Mn4MoN5 (I4/m) | r2SCAN meta-GGA | formation energy -0.50 eV per atom